First-principles data

Within PBEsol+DMFT, Br_P (4-fold site) in MoP2 (molybdenum diphosphide) in Cmc21 (1-in-24 replacement) is found to have a largest lasting moment of a d shell in the paramagnet of 0.089 μB and a largest instantaneous moment of a d shell of 1.718 μB.

Within PBEsol, a (001)-oriented ZrIn2 surface in I41/amd (20.3-Å-thick slab) is found to have a density of states within about 0.2 eV of the Fermi level of 0.389 states/eV per atom.

Within HSE06, the (110) surface of In5As2Sb3 in C2/m (7.8 Å film) (remark: doubtful) is found to have a work function of 4.37 eV.

Within PBEsol, Ru_Fe in SrSc2FeO6 in R-3 (1-in-4 replacement) (remark: doubtful: two programs disagree under PBEsol) is found to have a substitution energy of 1.66 eV.

Within PBEsol+D3(BJ), In3Al3PAs5 in R3 is found to have a calculated widest gap near the Fermi level of 0.722 eV and a calculated gap between filled and empty levels of 0.722 eV.

HfGaAlTl in F222 was studied in HSE06, where its density of states within about 0.4 eV of the Fermi level equals 0.224 states/eV per atom.

Within r²SCAN+rVV10, a (10-11)-oriented BaBi2O6 surface in P-31m (7.4-Å-thick slab) is found to have an ionization energy of 6.69 eV.

The (110) surface of W3MoN4 in Pmn21 (8.1 Å film) was studied in HSE06 (remark: doubtful: it includes the strain energy of another functional's geometry), where its surface energy equals 1.60 J/m2.

Within PBEsol, Ag2In2STeSe2 in C2 is found to have a transverse speed of sound in a polycrystal of 1.604 km/s and an elastic Debye temperature of 178.1 K.

Within PET-OMat-S (machine-learned potential), YNi3AlTl in Imma is found to have a shear modulus (Hill average) of 52.56 GPa, a Young's modulus (Hill average) of 136.5 GPa, a highest zone-centre vibration of the computed cell of 381.1 cm⁻¹, an energy of mixing from YNi3Al2 and YNi3Tl2 in the Cmmm structure of 3.891 meV/atom, a Poisson's ratio (Hill average) of 0.299 and a longitudinal speed of sound in a polycrystal of 4.681 km/s.

Within HISS, a (11-20)-oriented InAlPSb surface in P3m1 (8.5-Å-thick slab) is found to have a calculated smallest direct gap of 2.037 eV.

Ti4FeRu3Al8 in P-43m was studied in SCAN, where its hole mass (harmonic mean over directions) equals 0.730 m_e.